First-principles data

hexagonal SrPdGa in P-6m2, #187 by GGA-PBEsol (remark: doubtful) → mean Fermi velocity ⟨v_F⟩ 5.259 10⁵ m/s